Calculations on GeInS<sub>3</sub> in No. 162 with SevenNet-l3i5+D3(BJ) (machine-learned potential) yield an energy of formation of -0.5 eV per atom. Calculations on W_Ta in CuCo₃NbTa in Amm2, No. 38 (1 in 6) with rev-vdW-DF2 yield a density of states within about 0.4 eV of the Fermi level of 1.306 states/eV per atom. Calculations on a Ge substitutional on Co in beta-CoGa (on 1 of 16 sublattice sites) with PBEsol yield a density of states within about 0.4 eV of the Fermi level of 0.565 states/eV per atom, a spin polarisation near the Fermi level of 7.67 %, a net spin moment of the cell of 4.709 μB and a largest spin moment on one atom of 0.435 μB. With r2SCAN+SOC, we obtain for neutral Pt on the Ru site in Pt<sub>6</sub>RhRu in No. 123 (pure-element reservoirs, 32-atom supercell) (remark: doubtful: it includes the strain energy of another functional's geometry) a defect formation energy of -0.2 eV.